{"formula": "single adatom of Ru on the Cu(100) substrate capped with one pseudomorphic Pd layer", "xc": "r2SCAN+rVV10", "remark": "the adatom is metastable, as it's lower once it enters or rearranges the surface; the adatom is partly embedded, or the surface buckles under it; probably depends on the cell's size; the added element's arrangement is assumed", "energy change on exchange with a surface atom [eV]": -0.587}
{"formula": "single Ru adatom on Ta(110) with Si in a quarter of its top layer", "xc": "r2SCAN+rVV10", "remark": "the added element's arrangement is assumed", "energy change on exchange with a surface atom [eV]": -0.403}
{"formula": "single Cu adatom on W(110) with Si in a quarter of its top layer", "xc": "r2SCAN+rVV10", "remark": "the added element's arrangement is assumed", "energy change on exchange with a surface atom [eV]": -0.066}
{"formula": "a single Ru adatom on Mo(110) with Ge in a quarter of its top layer", "xc": "r2SCAN+rVV10", "remark": "the added element's arrangement is assumed", "energy change on exchange with a surface atom [eV]": -0.925}